First-principles data

[RPBE//r2SCAN+rVV10] α-SiO2 (cristobalite) (101) functionalized with 4.9 NH2 groups per nm², etch step (*O)3SiF + HCl(g) → (*O)2SiClF + *OH (HCl breaking the Si-O back bond), 1.63 nm² cell (remark: r2SCAN+rVV10 missed its lab check on barriers; a proton is already shared or passed in the adsorbed state; the surface is metastable, as it has a lower form): activation barrier (from the adsorbed state) = 1.78 eV